Calculated properties

Within PBEsol, BaMg₂Cu₂ (No. 139) is found to have a volume of 22.7 Å³ per atom. K₃RbAg₂Sb₂ (No. 6) was studied in PBEsol, where its hole mass (harmonic mean over directions) equals 1.600 m_e, its shear modulus (Hill average) equals 9.24 GPa, its Young's modulus (Hill average) equals 23.83 GPa, its highest zone-centre vibration of the computed cell equals 195.8 cm⁻¹, its energy of mixing from Rb2AgSb and K2AgSb in the Cmcm structure equals 2.539 meV/atom and its Poisson's ratio (Hill average) equals 0.289. Within PET-OMAD-S (machine-learned potential), LaW₂Si₂C (No. 123) (remark: without LO-TO splitting) is found to have a highest zone-center phonon frequency of 660 cm⁻¹. Within HSE06, SrMg₂Au (No. 63) is found to have a lowest optical phonon at the zone centre (negative if imaginary) of 51.20 cm⁻¹. Within PBEsol, Cu₆ZnGa (No. 187) is found to have a bulk modulus of 154 GPa. Within PBEsol, Sr4PbSe5 (I4/m) (remark: doubtful) is found to have a mean electron effective mass of 0.41 electron masses. Mg₄YSc₃Ir₂ (No. 38) (ε_biax = -2.25% in the (010) plane, all other strains zero) was studied in r2SCAN, where its lowest optical phonon at the zone centre (negative if imaginary) equals 96.89 cm⁻¹. Within HSE06, Mg₃HgO₄ (No. 25) (remark: doubtful) is found to have a computed band gap of 0.83 eV. Within HSE06, Mg₃ZnCl₈ (No. 5) (remark: doubtful: it includes the strain energy of another functional's geometry) is found to have an energy of mixing from ZnCl2 and MgCl2 in the I-42d structure of 0.726 meV/atom. NbMo₅ (No. 10) was studied in HSE12s, where its density of states within about 0.4 eV of the Fermi level equals 0.425 states/eV per atom. InAl₂P₂N (No. 44) was studied in r2SCAN (remark: doubtful), where its hole mass (harmonic mean over directions) equals 0.330 m_e. Within MS-PBEl, Ta₂WCN₂ (No. 6) is found to have a density of states within about 0.2 eV of the Fermi level of 0.142 states/eV per atom. Al2PAs (P3m1) (+2.4% biaxial strain in the (0001) plane) was studied in r²SCANh, where its computed smallest direct gap equals 2.567 eV, its energy relative to the unstrained cell equals 14.23 meV/atom and its mean in-plane stress, positive in tension equals 4.328 GPa. Cu₆InSn (No. 187) was studied in r2SCAN, where its density of states within about 0.2 eV of the Fermi level equals 0.289 states/eV per atom. Within PET-OMat-S (machine-learned potential), Ni2Co3Pd (P-6m2) (-1.5% biaxial strain in the (11-20) plane, other dimensions held) is found to have a lowest optical phonon at the zone centre (negative if imaginary) of 73.71 cm⁻¹. BiSeBr (No. 186) (biaxial ε∥ = +2.25%, (0001) plane) was studied in r²SCAN+D3(BJ)+SOC, where its energy relative to the unstrained cell equals 6.041 meV/atom and its mean in-plane stress, positive in tension equals 1.325 GPa.